free-standing (101) slab of polar orthorhombic (Pca21) Hf$_{0.5}$Zr$_{0.5}$O$_2$ with 8 cation layers, polar axis c, Hf and Zr in alternate planes, 1×2 cell, with 1 × (OH⁻ added on the positive face and H⁺ added on the negative face) per 74 Å² cell by r2SCAN+rVV10 (remark: not checked against measurements; the bare film is only metastable; sensitive to the arrangement of H) → ΔIP vs. bare film (bulk VBM reference, mean of both surfaces) -0.13 eV
a regular Si-Si bond with added S near the interface of Si4O5N2 on Si(001), 0.1 Å into the amorphous Si4O5N2 from interface 2 by HSE06 (remark: one site in one model; one charge is only metastable; the passivant doesn't stay bonded at the defect; includes a wider rearrangement of the stack; this method missed its lab check) → 0/-1 CTL with respect to the VBM of Si 2.13 eV, 0/-2 CTL with respect to the VBM of Si 1.57 eV